{"formula": "Ga0.933As0.067P", "sg": "F-43m", "case": "random alloy", "xc": "DFT (r2SCAN)", "E_form [eV atom⁻¹]": -0.43}